* orthorhombic MgNiTiO(PO4)2 (Pnma, No. 62): r2SCAN+U magnetic moment 0.14 μB per atom